r²SCAN predicts that Cl substituting for Se (next to 3 W) in WTaSe2Te2 (space group P3m1) (1 in 8) (remark: doubtful: it includes the strain energy of another functional's geometry) has a substitution energy of 0.68 eV.
GGA-PBE gives Mn replacing Ru (MnRu) in Al₂Ru (space group I4/mmm) (sublattice concentration 1/9) a substitution energy of 1.31 eV.
LAK predicts that Li replacing Mg (LiMg) in ZnMg₂O₃ (space group P3̄m1) (+1.2% (0001) biaxial strain ({111} of the parent cubic lattice), 1 out of 8 replaced) (remark: doubtful: it includes the strain energy of another functional's geometry) has a substitution energy of 3.32 eV.
GGA-PBEsol predicts that O replacing N (ON) in a sheet of BN (boron nitride) (sublattice concentration 1/16) has a substitution energy of 1.70 eV.
GGA-PBE predicts that F replacing N (FN) in ordered Ti₀.₅Zr₀.₅N (space group R3̄m) (sublattice concentration 1/14) has a substitution energy of -0.46 eV.
GGA-PBE predicts that O replacing C (O_C) in VTaC (space group P3m1) (sublattice concentration 1/9) has a substitution energy of -1.91 eV.
PET-OMat-S (machine-learned potential) predicts that P replacing Te (PTe) (next to 3 Ag and 1 As) in CuAgAs₂Te₂ (space group Pmn2₁) (sublattice concentration 1/8) has a substitution energy of 0.50 eV.
GGA-PBE gives Nb replacing Sc (NbSc) in TaScB₄ (space group Pmmm) (sublattice concentration 1/4) (remark: doubtful: it includes the strain energy of another functional's geometry) a substitution energy of 0.80 eV.
LDA gives Ge replacing Ga (GeGa) (site 3 of 5) in Ga₅InP₆ (space group P3m1) (sublattice concentration 1/15) (remark: doubtful: it includes the strain energy of another functional's geometry) a substitution energy of 1.37 eV.
GGA-PBEsol gives Zn substituting for Al (site 2 of 2) in GaAlO3 (space group R3) (1 in 8) a substitution energy of 5.86 eV.
r²SCAN predicts that Co replacing Au (CoAu) (site 1 of 2) in Au₃AgCs₄O₄ (space group Fmm2) (sublattice concentration 1/9) has a substitution energy of -0.07 eV.
PET-OMat-S (machine-learned potential) gives Ti substituting for Cr in CuCr2Se4 (space group I41/amd) (1 in 8) a substitution energy of -1.70 eV.
GGA-PBE predicts that Ag substituting for Cd in zinc-blende CdTe (space group F-43m) (1 in 16) has a substitution energy of 1.23 eV.
LDA predicts that Sn replacing Ga (SnGa) in ordered Al₀.₂₅Ga₀.₇₅P (space group P4̄3m) (sublattice concentration 1/12) has a substitution energy of 1.75 eV.
r²SCAN predicts that O replacing N (ON) (next to 6 W) in ordered W₀.₇₅Mo₀.₂₅N (space group P6̄m2) (sublattice concentration 1/12) has a substitution energy of -0.35 eV.
GGA-PBEsol gives Zn replacing Al (ZnAl) in B2 NiAl (space group Pm3̄m) (sublattice concentration 1/16) a substitution energy of 0.78 eV.
PET-OMAD-S (machine-learned potential) gives Ti substituting for Zr in ZrNb3C4 (space group R-3m) (1 in 4) a substitution energy of 0.22 eV.
GGA-PBEsol gives P replacing O (PO) (5-fold site) in TiLaRbO₄ (space group I4mm) (sublattice concentration 1/20) a substitution energy of 6.23 eV.
GGA-PBE predicts that Sn replacing Ge (SnGe) in ordered Si₀.₅Ge₀.₅ (space group Imm2) (sublattice concentration 1/16) has a substitution energy of 0.32 eV.
PW91 predicts that P replacing C (PC) (next to 1 Nb and 3 Si) in NbSi₂C₃ (space group P3m1) (sublattice concentration 1/12) (remark: doubtful: it includes the strain energy of another functional's geometry) has a substitution energy of -0.06 eV.
PET-MAD-S 1.6 (machine-learned potential) predicts that Si replacing Al (SiAl) (5-fold site) in Al₄Ba (space group I4/mmm) (sublattice concentration 1/20) has a substitution energy of -0.11 eV.
PET-OMat-S (machine-learned potential) predicts that In replacing Si (InSi) (next to 1 Mo, 3 Nb, 9 Si and 1 Ti) in MoNb₂TiSi₈ (space group C222) (sublattice concentration 1/16) has a substitution energy of 1.74 eV.
r²SCAN predicts that a substitutional Pt dopant (PtAg) in Ag (metallic silver) (space group Fm3̄m) (sublattice concentration 1/27) (remark: doubtful) has a substitution energy of -0.32 eV.
PET-OMAD-S (machine-learned potential) predicts that Nb replacing Ta (NbTa) in MoTaSe₄ (space group P6̄m2) (sublattice concentration 1/4) (remark: doubtful: it includes the strain energy of another functional's geometry) has a substitution energy of -0.15 eV.